interstitial O in amorphous In-Zn oxide (In:Zn = 1:1), at a site where it rests at charge 0 as a peroxide ion, with O bonded to Zn at 1.96 Å, In at 2.13 Å, and O bonded to Zn at 1.92 Å, In at 2.35 Å / DD-PBE0 (remark: a learned potential made the glass; not checked against measurements, and a related check on crystals missed; a single hole may be bound too weakly; one site in one model; a lower form of another sort isn't counted) / effective Hubbard correlation energy U of the defect: -0.63 eV